First-principles data

formula	symmetry	method	remark	energy released on O2 uptake [eV per molecule]
Na4Ra2SnAs4	P63cm	r2SCAN+rVV10	the crystal is unstable	8.65